Computed values

ScRhPtIn (100) surface (I-4m2, No. 119), d_slab = 12.8 Å
functional: HSE06
remark: doubtful: it includes the strain energy of another functional's geometry
surface energy: 1.60 J/m²

Au6In3Sb2 (010) surface (P21/c, No. 14), d_slab = 11.3 Å
functional: LDA
remark: doubtful: it includes the strain energy of another functional's geometry
surface energy: 0.72 J/m²

TaAlN2 (11-20) surface (P3m1, No. 156), d_slab = 4.7 Å
functional: PET-OMat-S (machine-learned potential)
surface energy: 1.68 J/m²

padmaite (PdBiSe), (001) slab, d_slab = 6.4 Å
functional: r2SCAN
surface energy: 0.47 J/m²

MgLa2SnO6 (R-3), (11-20) surface, 5.7 Å film
functional: PBEsol
surface energy: 1.04 J/m²

chalcopyrite CuBSe2 (I-42d), (110) surface, 7.4 Å film
functional: WC
remark: doubtful: it includes the strain energy of another functional's geometry
surface energy: 0.39 J/m²

AcZnAsO (100) surface (P4/nmm, No. 129), d_slab = 8.3 Å
functional: MACE-MPA-0 (machine-learned potential)
surface energy: 0.76 J/m²

Mg2HfO4 (C2/m), (100) surface, 10.6 Å film
functional: r²SCAN+rVV10
remark: doubtful: it includes the strain energy of another functional's geometry
surface energy: 0.95 J/m²

Y2Pt6P (0001) surface (R-3m, No. 166), d_slab = 11.3 Å
functional: HSE03
remark: doubtful: it includes the strain energy of another functional's geometry
surface energy: 0.96 J/m²

HfTe2Cl2 (001) surface (C2/m, No. 12), d_slab = 12.9 Å
functional: MS-PBEl
remark: doubtful: it includes the strain energy of another functional's geometry
surface energy: -0.09 J/m²

antifluorite potassium hexabromoiridate(IV), (111) slab, d_slab = 5.9 Å
functional: MACE-MPA-0 (machine-learned potential)
surface energy: 0.00 J/m²

Zr2Ti2VN5 (110) surface (I4mm, No. 107), d_slab = 4.4 Å
functional: HSE06
remark: doubtful: it includes the strain energy of another functional's geometry
surface energy: 1.33 J/m²